Calculated properties

Within PBEsol, CoFe (R-3m, no. 166) is found to have a formation energy of 0.08 eV per atom.

Within PBEsol, Sc5SiS4 (I4/m, no. 87) is found to have a density of states within about 0.2 eV of the Fermi level of 0.413 states/eV per atom.